First-principles data

Formula & Space group & Theory & Remark & Net magnetic moment [μB per atom] \\
\hline
orthorhombic TaBiOF$_{6}$ & Aem2 & r2SCANh & - & 0.0 \\
triclinic Rh$_{5}$TlS$_{8}$ & P$\bar{1}$ & r2SCAN meta-GGA & - & 0.0 \\
rhombohedral Ni$_{5}$Ba$_{6}$O$_{15}$ & R32 & r2SCAN+U & the magnetic order is undecided & 0.1 \\
CdGeN2 & Pna21 & r2SCANh & - & 0.0 \\
tetragonal BiDyO$_{2}$Cl$_{2}$ & P4mm & HSE06 hybrid DFT & 4f moments left out & 0.0 \\
cubic NiCoSc$_{2}$ & Fm$\bar{3}$m & r2SCAN+rVV10 & - & 0.3 \\
AgTaO3 & R-3 & HSE06 hybrid DFT & - & 0.0 \\
rhombohedral IrSr$_{2}$K & R$\bar{3}$m & r2SCAN+rVV10 & - & 0.0 \\
cubic AgCsSiTe$_{3}$ & P2$_{1}$3 & r2SCAN meta-GGA & - & 0.0 \\
hexagonal CrScS$_{3}$ & P6$_{3}$22 & HSE06 hybrid DFT & - & 0.0 \\
ReIr & Pmma & r2SCAN meta-GGA & - & 0.0 \\
trigonal WAlLaO$_{6}$ & P312 & HSE06 hybrid DFT & - & 0.0 \\
rhombohedral AlGaO$_{3}$ & R$\bar{3}$ & r2SCAN meta-GGA & - & 0.0 \\
tetragonal Cd$_{5}$MgBa$_{3}$As$_{6}$ & I$\bar{4}$m2 & HSE06+D3 & - & 0.0 \\
MgTi5N6 & C2/m & r2SCAN meta-GGA & - & 0.0 \\
NaAlO2 & P63/mmc & r2SCAN meta-GGA & - & 0.0 \\